AuAt (space group F4̄3m) was studied in PBEsol, where its shear modulus (Hill average) equals 6.69 GPa, its Young's modulus (Hill average) equals 19.08 GPa, its elastic constant C11 equals 47.37 GPa, its elastic constant C12 equals 40.89 GPa, its elastic constant C44 equals 10.83 GPa and its Poisson's ratio (Hill average) equals 0.426.
Within PET-OMat-S (machine-learned potential), MgCd₄SSe₄ (space group Imm2) is found to have a shear modulus (Hill average) of 16.18 GPa, a Young's modulus (Hill average) of 43.46 GPa, a Poisson's ratio (Hill average) of 0.343, a longitudinal speed of sound in a polycrystal of 3.756 km/s, a transverse speed of sound in a polycrystal of 1.837 km/s and an elastic Debye temperature of 201.2 K.
Within PET-OMAD-S (machine-learned potential), the magnesium aluminum indium selenide Mg₂Al₃InSe₈ (space group R3̄m) is found to have a shear modulus (Hill average) of 25.06 GPa, a Young's modulus (Hill average) of 66.29 GPa, a highest zone-centre vibration of the computed cell of 351.4 cm⁻¹, an energy of mixing from MgAl2Se4 and MgIn2Se4 in the Fd-3m structure of 6.637 meV/atom, a Poisson's ratio (Hill average) of 0.323 and a longitudinal speed of sound in a polycrystal of 4.598 km/s.
intermetallic V₂Pt (space group Fmmm) was studied in PET-MAD-S 1.6 (machine-learned potential), where its shear modulus (Hill average) equals 61.54 GPa, its Young's modulus (Hill average) equals 169.1 GPa, its Poisson's ratio (Hill average) equals 0.374, its longitudinal speed of sound in a polycrystal equals 5.089 km/s, its transverse speed of sound in a polycrystal equals 2.283 km/s and its elastic Debye temperature equals 318.7 K.
LaAuSn (space group F-43m) was studied in PBEsol, where its shear modulus (Hill average) equals 32.13 GPa, its Young's modulus (Hill average) equals 84.91 GPa, its elastic constant C11 equals 133.1 GPa, its elastic constant C12 equals 52.17 GPa and its elastic constant C44 equals 27.53 GPa.
intermetallic V₆Mo₃ZnW₂ (space group Immm) was studied in MACE-MPA-0 (machine-learned potential), where its shear modulus (Hill average) equals 77.58 GPa, its Young's modulus (Hill average) equals 209.9 GPa, its Poisson's ratio (Hill average) equals 0.353, its longitudinal speed of sound in a polycrystal equals 5.893 km/s, its transverse speed of sound in a polycrystal equals 2.809 km/s and its elastic Debye temperature equals 386.2 K.
InGeTe3 (space group R-3) was studied in PET-OMAD-S+D3(BJ) (machine-learned potential), where its shear modulus (Hill average) equals 17.14 GPa, its Young's modulus (Hill average) equals 44.82 GPa, its elastic constant C11 equals 73.24 GPa, its elastic constant C12 equals 25.97 GPa, its elastic constant C13 equals 26.58 GPa and its elastic constant C33 equals 49.50 GPa.
Mg2In2O5 (space group R3m) was studied in PBEsol, where its shear modulus (Hill average) equals 45.28 GPa, its Young's modulus (Hill average) equals 122.2 GPa, its elastic constant C11 equals 211.6 GPa, its elastic constant C12 equals 142.1 GPa and its elastic constant C13 equals 81.85 GPa.
SrBePH (space group P3m1) was studied in MACE-MPA-0 (machine-learned potential), where its shear modulus (Hill average) equals 47.43 GPa, its Young's modulus (Hill average) equals 114.4 GPa, its elastic constant C11 equals 154.5 GPa, its elastic constant C12 equals 41.23 GPa, its elastic constant C13 equals 29.16 GPa and its elastic constant C33 equals 94.18 GPa.
Within PBEsol, the indium oxide In₂O₃ (space group Pnnm) is found to have a shear modulus (Hill average) of 18.94 GPa, a Young's modulus (Hill average) of 53.81 GPa, a Poisson's ratio (Hill average) of 0.421, a longitudinal speed of sound in a polycrystal of 5.159 km/s and a transverse speed of sound in a polycrystal of 1.907 km/s. Measurements on In2O3 (phase not stated) find a Young's modulus of 160.03 GPa (film, 298 K, crystallised by plasma bombardment at -800 V bias, on glass, 30 nm indentation depth, nanoindentation).
LaAg3AuIn (space group R3m) was studied in MACE-MPA-0 (machine-learned potential), where its shear modulus (Hill average) equals 20.95 GPa, its Young's modulus (Hill average) equals 57.29 GPa, its highest zone-centre vibration of the computed cell equals 194.3 cm⁻¹, its Poisson's ratio (Hill average) equals 0.367, its longitudinal speed of sound in a polycrystal equals 3.168 km/s and its transverse speed of sound in a polycrystal equals 1.451 km/s.
Within PET-OMat-S (machine-learned potential), W₃MoC₂Si₂ (space group P3m1) is found to have a shear modulus (Hill average) of 97.46 GPa, a Young's modulus (Hill average) of 256.7 GPa, an elastic constant C11 of 321.6 GPa, an elastic constant C12 of 159.4 GPa, an elastic constant C13 of 200.9 GPa and an elastic constant C33 of 347.8 GPa.
intermetallic Pd₄PtAg₄ (space group I4/mmm) was studied in MACE-MPA-0 (machine-learned potential), where its shear modulus (Hill average) equals 42.71 GPa, its Young's modulus (Hill average) equals 114.7 GPa, its elastic constant C11 equals 188.7 GPa, its elastic constant C12 equals 67.38 GPa, its elastic constant C13 equals 106.4 GPa and its elastic constant C33 equals 152.5 GPa.
Within PET-MAD-S 1.6 (machine-learned potential), HfZrCTe (space group P6₃mc) is found to have a shear modulus (Hill average) of 97.70 GPa, a Young's modulus (Hill average) of 236.4 GPa, an elastic constant C11 of 253.3 GPa, an elastic constant C12 of 64.85 GPa, an elastic constant C13 of 78.53 GPa and an elastic constant C33 of 273.0 GPa.
Within SevenNet-0 (machine-learned potential), intermetallic Co₄AgRuAl₄ (space group P2/m) is found to have a shear modulus (Hill average) of 35.71 GPa, a Young's modulus (Hill average) of 99.72 GPa, a highest zone-centre vibration of the computed cell of 371.7 cm⁻¹, an energy of mixing from Co2AgAl2 and Co2RuAl2 in the R-3m structure of 10.67 meV/atom, a Poisson's ratio (Hill average) of 0.396 and a longitudinal speed of sound in a polycrystal of 5.555 km/s.
the cadmium zinc tin oxide CdZn₃SnO₆ (space group R3m) was studied in SevenNet-0+D3(BJ) (machine-learned potential), where its shear modulus (Hill average) equals 31.31 GPa, its Young's modulus (Hill average) equals 87.26 GPa, its elastic constant C11 equals 185.2 GPa, its elastic constant C12 equals 127.6 GPa, its elastic constant C13 equals 103.7 GPa and its elastic constant C33 equals 187.3 GPa.
WCu2Al (space group P4mm) was studied in EAM (force field), where its shear modulus (Hill average) equals 41.11 GPa, its Young's modulus (Hill average) equals 109.7 GPa, its elastic constant C11 equals 155.0 GPa, its elastic constant C12 equals 81.17 GPa, its elastic constant C13 equals 95.62 GPa and its elastic constant C33 equals 138.8 GPa.
Within PBEsol, Cs₂TiTeO₆ (space group Fm3̄m) is found to have a shear modulus (Hill average) of 63.68 GPa, a Young's modulus (Hill average) of 166.9 GPa, an elastic constant C11 of 178.2 GPa, an elastic constant C12 of 130.6 GPa and an elastic constant C44 of 120.0 GPa.
Within PBEsol, InGa2Al3Sb6 (space group P3m1) is found to have a shear modulus (Hill average) of 26.98 GPa, a Young's modulus (Hill average) of 68.69 GPa, an elastic constant C11 of 90.25 GPa, an elastic constant C12 of 33.09 GPa, an elastic constant C13 of 27.39 GPa and an elastic constant C33 of 97.78 GPa.
Ru2GaAl (space group P4/mmm) was studied in PET-OMAD-S (machine-learned potential), where its shear modulus (Hill average) equals 94.93 GPa, its Young's modulus (Hill average) equals 247.0 GPa, its elastic constant C11 equals 299.1 GPa, its elastic constant C12 equals 160.3 GPa, its elastic constant C13 equals 161.4 GPa and its elastic constant C33 equals 297.3 GPa.
Within PBEsol, the potassium aluminum selenide KAlSe₂ (space group I4/mcm) is found to have a shear modulus (Hill average) of 17.10 GPa, a Young's modulus (Hill average) of 42.31 GPa, an elastic constant C11 of 44.82 GPa, an elastic constant C12 of 14.43 GPa and an elastic constant C13 of 10.10 GPa.
Mo2AsP (space group Imm2) was studied in SevenNet-0 (machine-learned potential), where its shear modulus (Hill average) equals 35.36 GPa, its Young's modulus (Hill average) equals 99.00 GPa, its Poisson's ratio (Hill average) equals 0.400, its longitudinal speed of sound in a polycrystal equals 5.224 km/s, its transverse speed of sound in a polycrystal equals 2.133 km/s and its elastic Debye temperature equals 285.9 K.
Within PET-MAD-S 1.6 (machine-learned potential), the platinum boride Pt₂B (space group Pnnm) is found to have a shear modulus (Hill average) of 62.03 GPa, a Young's modulus (Hill average) of 169.6 GPa, a highest zone-centre vibration of the computed cell of 574.2 cm⁻¹, a Poisson's ratio (Hill average) of 0.367, a longitudinal speed of sound in a polycrystal of 4.183 km/s and a transverse speed of sound in a polycrystal of 1.916 km/s.
LaNaOS (space group P4/nmm) was studied in SevenNet-l3i5 (machine-learned potential), where its shear modulus (Hill average) equals 29.62 GPa, its Young's modulus (Hill average) equals 76.84 GPa, its elastic constant C11 equals 122.2 GPa, its elastic constant C12 equals 39.29 GPa, its elastic constant C13 equals 36.76 GPa and its elastic constant C33 equals 100.7 GPa.
intermetallic Sc₂HfAu₂ (space group P3̄m1) was studied in PET-MAD-S 1.6 (machine-learned potential), where its shear modulus (Hill average) equals 29.65 GPa, its Young's modulus (Hill average) equals 81.47 GPa, its elastic constant C11 equals 148.6 GPa, its elastic constant C12 equals 101.8 GPa, its elastic constant C13 equals 80.32 GPa and its elastic constant C33 equals 146.8 GPa.
Within PET-MAD-S 1.6 (machine-learned potential), Zn3Al (space group Cmmm) is found to have a shear modulus (Hill average) of 22.58 GPa, a Young's modulus (Hill average) of 61.43 GPa, a Poisson's ratio (Hill average) of 0.360, a longitudinal speed of sound in a polycrystal of 4.063 km/s, a transverse speed of sound in a polycrystal of 1.898 km/s and an elastic Debye temperature of 259.2 K.
Within PET-OMAD-S (machine-learned potential), Rb₂K₂BeAsP (space group R3m) is found to have a shear modulus (Hill average) of 5.77 GPa, a Young's modulus (Hill average) of 15.52 GPa, a highest zone-centre vibration of the computed cell of 822.5 cm⁻¹, an energy of mixing from Rb2K2BeAs2 and Rb2K2BeP2 in the R-3m structure of -0.002 meV/atom, a Poisson's ratio (Hill average) of 0.343 and a longitudinal speed of sound in a polycrystal of 3.107 km/s.
BiCuO2 (space group P63/mmc) was studied in PET-OMAD-S (machine-learned potential), where its shear modulus (Hill average) equals 18.77 GPa, its Young's modulus (Hill average) equals 53.09 GPa, its elastic constant C11 equals 127.3 GPa, its elastic constant C12 equals 68.96 GPa, its elastic constant C13 equals 92.28 GPa and its elastic constant C33 equals 218.6 GPa.
Co4Al3Si (space group P4/mmm) was studied in HSE06 (remark: doubtful), where its shear modulus (Hill average) equals 101.1 GPa, its Young's modulus (Hill average) equals 246.5 GPa, its elastic constant C11 equals 216.0 GPa, its elastic constant C12 equals 105.8 GPa, its elastic constant C13 equals 97.83 GPa and its elastic constant C33 equals 289.6 GPa.
CaAlGaPo₄ (space group I222) was studied in PBEsol, where its shear modulus (Hill average) equals 14.36 GPa, its Young's modulus (Hill average) equals 37.03 GPa, its Poisson's ratio (Hill average) equals 0.289, its longitudinal speed of sound in a polycrystal equals 2.610 km/s, its transverse speed of sound in a polycrystal equals 1.422 km/s and its elastic Debye temperature equals 148.0 K.
Zr₂Cu₂GeSiP₂ (space group P4̄m2) was studied in PET-MAD-S 1.6 (machine-learned potential), where its shear modulus (Hill average) equals 82.97 GPa, its Young's modulus (Hill average) equals 203.8 GPa, its elastic constant C11 equals 241.5 GPa, its elastic constant C12 equals 80.65 GPa, its elastic constant C13 equals 70.21 GPa and its elastic constant C33 equals 203.8 GPa.
Within PET-OMat-S (machine-learned potential), intermetallic V₃Zn (space group P4/mmm) is found to have a shear modulus (Hill average) of 50.45 GPa, a Young's modulus (Hill average) of 136.0 GPa, an elastic constant C11 of 228.9 GPa, an elastic constant C12 of 125.4 GPa, an elastic constant C13 of 116.4 GPa and an elastic constant C33 of 180.9 GPa.